Calculated properties

crystal	symmetry	system	theory	remark	result
Ni(CH2CHCH2) adsorbed on Si-terminated NiSi2(111) precovered with 15.6 Ni per nm²	-	supercell area of 1.15 nm²	rev-vdW-DF2	-	net adsorbate charge (Bader partitioning of the electron density) -0.05 e; work function change upon adsorption, ΔΦ -0.38 eV; maximum harmonic vibrational wavenumber of the adsorbate 3110 1/cm
cubic diamond (C)	-	substitutional Se, net charge +1, 1 unpaired e⁻, 1E20 defects/cc, free-carrier scattering omitted	r2SCAN + T-matrix and Boltzmann transport	this method missed its lab check on dopants that give free carriers; leaves out scattering by the defect's spin or reorientation	average inverse relaxation time for phonon-defect scattering at 4 THz (mass term only) 1.9 ns⁻¹; average inverse relaxation time for phonon-defect scattering at 6 THz (mass term only) 18 ns⁻¹; average inverse relaxation time for phonon-defect scattering at 8 THz (mass term only) 200 ns⁻¹; average inverse relaxation time for phonon-defect scattering at 12 THz (mass term only) 200 ns⁻¹; average inverse relaxation time for phonon-defect scattering at 16 THz (mass term only) 71 ns⁻¹; average inverse relaxation time for phonon-defect scattering at 24 THz (mass term only) 75 ns⁻¹
the reaction CH3OH* → CH2OH* + H* on Ru(0001) precovered with 1.3 cod per nm²	-	1.59 nm² cell, cod: 1,5-cyclooctadiene	RPBE//rev-vdW-DF2	the clean surface's cell may differ in width	TS energy shift, covered minus clean surface, gas-referenced 0.23 eV
the reaction TiF4* → TiF3* + F* on Al-terminated γ-TiAl(110) precovered with 8.8 H per nm²	-	1.37 nm² cell	harmonic transition-state theory on rev-vdW-DF2	this method missed its lab check on clean surfaces' barriers; may be too fast, as any rise to the separated fragments isn't counted	log10(k1/s⁻¹), forward step, T = 200 °C 1.1; log10(k1/s⁻¹), forward step, T = 300 °C 3.3; log10(k1/s⁻¹), forward step, T = 400 °C 4.8; log10 of the unblocked reaction probability per gas-surface encounter at 300 °C (no blocking by the layer) 0.0
β-Ga2O3	C2/m	Se-for-O substitution, charge +1, spin 1/2, on the O site with 3 Ga at a mean 1.91 Å, about C1 symmetry, nucleus: Ga with 4 O at 1.82 to 1.88 Å, 2.99 Å from the atom with the most spin	DD-PBE0 on HSE06 geometries	this charge is never the stable one; the isotropic part lacks core polarization	⁶⁹Ga isotropic hyperfine coupling -34.4 MHz; ⁶⁹Ga anisotropic hyperfine parameter b (A∥ = a + 2b) -0.83 MHz
additional W atom in porous low-k organosilicate (SiCOH) containing two CH3 groups for every three Si	-	ensemble mean over amorphous models, lowest-energy site in each	DD-PBE0 on r2SCAN geometries	not checked against measurements; the glass is a bond-switching model; this method may prefer other sites	double donor level (+2/+1) above Ev 3.99 eV; donor level (+1/0) above Ev 5.71 eV
surface reaction H2* + Cl* ⟶ HCl* + H* over mixed Al–Ir-terminated IrAl(110) with 7.8 nm⁻² of preadsorbed Cl	-	supercell area of 1.02 nm²	RPBE//rev-vdW-DF2	the layer rearranges into a higher form than its reference, and a lower one may exist; the clean surface's value is doubtful; it binds differently on the clean surface	TS energy shift, covered minus clean surface, gas-referenced 1.20 eV
zinc-blende GaSb	-	H interstitial, in the q = +1 charge state	r2SCAN	-	Bader charge of one Sb atom 1.8 Å from the defect center 0.07 e; Bader charge of one Ga atom 1.8 Å from the defect center 0.38 e; q_Bader(Sb) averaged over 3 atoms 3.4 Å from the defect center -0.31 e; q_Bader(Ga) averaged over 3 atoms 3.5 Å from the defect center 0.30 e; q_Bader(Sb) averaged over 3 atoms 4.5 Å from the defect center -0.30 e; q_Bader(Ga) averaged over 3 atoms 4.5 Å from the defect center 0.32 e
t-phase Hf0.5Zr0.5O2 (space group P42/nmc) with 6.25 cation% Sn	-	epitaxially strained to the (111) plane of the polar phase at -2% biaxial strain, in its own lowest-energy orientation, single Hf15Zr15Sn2O64 SQS	HSE06 on r2SCAN+rVV10 geometries	not checked against measurements; the tetragonal cell is distorted, and is tetragonal only on average	HOMO energy relative to the polar Pca2_1 film, anion-aligned -0.11 eV; ΔEC relative to the polar Pca21 film (aligned at the anions) -0.06 eV
initially clean (100) surface of cubic TaN after 5.2 N per nm² were each replaced by 3 F	-	removal of one surface atom as NF3(g), 0.77 nm² supercell	rev-vdW-DF2//r2SCAN+rVV10	not checked against measurements; a rebuilt layer, which a real surface needn't reach; an upper bound; its electronic state is in doubt; r2SCAN+rVV10's magnetism here may be an artefact; the slab may be too thin; the starting surface has a lower form	lowest removal energy found among the sites, with any ligands supplied by the surface 16.04 eV
a rearranged form of fluorinated hexagonal La2O3(0001), with F, after adsorbing 6.7 HF per nm²	-	1.20 nm² cell	r2SCAN+rVV10	a rebuilt layer, which a real surface needn't reach; from a provisional projection	⟨ICOHP⟩ of intact O–La back bonds, before modification, surface O sites taking up 1 added H -4.11 eV; mean ICOHP per intact O–La back bond in the modified surface, surface O carrying 1 added H -3.10 eV
baddeleyite (ZrO2)	-	Ir-for-Zr substitution, spin-polarized, total moment 1 μB at charge state -4 and 0 μB at charge state -5	HSE06	it has rearranged away from the named sites; one charge is never the lowest (negative U)	transition level (-4/-5) above Ev 4.37 eV; transition level (-4/-5) below Ec 0.92 eV
silicon vacancy close to the interface between a SiO2 overlayer and 4H-SiC(11-20)	-	0.7 Å deep in the 4H-SiC at interface 1, bonded to 3 C atoms and 1 O atoms	r2SCAN	one site in one model; one charge is only metastable; a lower electronic state wasn't relaxed; not converged with the cell's size; the same calculation in HSE06 missed its lab check	position of the -3/-4 charge transition level relative to the valence-band maximum of 4H-SiC 3.18 eV
diffusion of the pair of substitutional Si and a vacancy on Al sites in bulk Al3Sc	-	-	r2SCAN	this method missed its lab check	migration energy 1.17 eV
amorphous oxide of In and Ga in the atomic ratio 1:5	-	In atom (neighbours O at 2.02, 2.08, 2.18 and 2.49 Å; H at 1.78 Å; nearest metal In at 3.12 Å; 1.78 Å from the defect) at interstitial H (charge -1; as H on metal; nearest metals In at 1.8 Å, In at 2.0 Å, Ga at 2.8 Å, Ga at 2.8 Å and In at 3.2 Å)	HSE06 ΔSCF on r2SCAN geometries	not checked against measurements; a learned potential made the glass; usually not the lowest form at this charge; includes a lasting rearrangement of the glass; without the cell's charged background, about 0.2 eV higher per unit of positive charge	In 3d core-level binding energy shift relative to the In average in the defect-free film 0.04 eV
amorphous Al2O3 on amorphous SiO2	-	O atom (bonded to 2 Si at 1.61 to 1.62 Å with an angle of 133°; 5.0 Å from the defect's centre; 1.9 Å into the amorphous SiO2 from the interface) at an O vacancy (charge 0; 3.1 Å into the amorphous SiO2 from the interface) in a stack	HSE06 ΔSCF	atoms' shifts narrowly missed their lab check; one small model of the interface	O 1s binding energy shift with respect to the same atom without the defect -0.09 eV
bare Ir(111)	-	ordered monolayer of the phosphonic acid C12H27O3P (R-PO(OH)2 → RPO3* + H2, R = dodecyl), 5.24 molecules per nm², 1 per cell	BEEF-vdW on rev-vdW-DF2 geometries	not checked against measurements	substrate work function before coating 5.72 eV
hydroxylated α-Al2O3(0001) with 15.3 bridging OH per nm²	-	reaction O-H* + Sn(tBu)(NMe2)3 → O-Sn(tBu)(NMe2)2* + HNMe2 (first ligand exchange), cell area 1.37 nm²	r2SCAN+rVV10	other bonds change too	change in zero-point energy from isolated reactants to isolated products -0.02 eV
polar orthorhombic (Pca21) HfO2 with Ca on 6.25% of the cation sites and compensating vacancies on 3.12% of the O sites	-	(111) film at -2% biaxial strain, one quasi-random Hf30Ca2O62 cell, lowest unconstrained path found for polarization reversal in 32 formula units	r2SCAN+rVV10	-	saddle-point volume per cation site 33.04 Å^3; theoretical E_gap (at the transition state) 4.29 eV
α-cristobalite SiO2(101) with 4.9 single silanols per nm²	-	C atom (in a molecule with no bond to the surface; bonded to H, 2 C and Ru; C-C 1.41 to 1.42 Å, C-Ru 2.22 Å; one of 6 alike) of intact adsorbed (benzene)(1,3-cyclohexadiene)ruthenium, coverage 0.61 per nm²	PBEsol ΔSCF on r2SCAN+rVV10 geometries	not checked against measurements	core-level C 1s binding-energy shift (relative to C bonded to H, 2 C and Ru in gaseous Ru(C6H6)(chd), a mean over 6 such atoms) 0.02 eV
diamond cubic Si	-	S–As complex (S_Si–As_Si), charge 0, spin 1/2, about Cs symmetry, nucleus: Si with 1 S at 2.28 Å and 3 Si at 2.33 to 2.36 Å, 3.95 Å from the atom with the most spin	DD-PBE0 on HSE06 geometries	the cell is far too small for this state	spin-up minus spin-down electron count in the atom's Voronoi cell 0.075 electrons
HfSiO4	I41/amd	Ti on Hf's site next to a vacancy of O, charge +1, spin 1/2, about Cs symmetry, nucleus: Ti with 7 O at 2.02 to 2.50 Å, part of the defect and with the most spin	HSE06	transition-metal guests' couplings missed their lab check; much of the isotropic part may be the PAW potential's error; the orbital term is left out, and may be large	⁴⁷Ti isotropic hyperfine coupling constant 46.5 MHz
α-Ga2O3 (R-3c) with H on 2.08% of the O sites (1.3×10²¹ cm⁻³)	-	periodic array of neutral dopants, at the undoped r2SCAN lattice, no spin-orbit coupling	r2SCAN	the same calculation in HSE06 missed its lab check; the mass is rough, as the band is strongly mixed	m*_opt (electrons) 0.658 m_0; unscreened plasma frequency 1.65 eV
monoclinic HfO2	P21/c	Zr on Hf's site next to interstitial Cu, in its lowest form at each charge	HSE06	not checked against measurements	(+1/-1) charge transition level above the VBM at -1.5% hydrostatic volume change 4.819 eV; (+1/-1) charge transition level above the VBM at +1.5% hydrostatic volume change 4.724 eV; ε(+1/-1) − E_VBM at -2% biaxial (001) strain 4.933 eV; ε(+1/-1) − E_VBM at +2% biaxial (001) strain 4.675 eV; CTL (+1/-1) referenced to the valence band edge at -1% strain, uniaxial loading along [100] 4.825 eV; CTL (+1/-1) referenced to the valence band edge at +1% strain, uniaxial loading along [100] 4.699 eV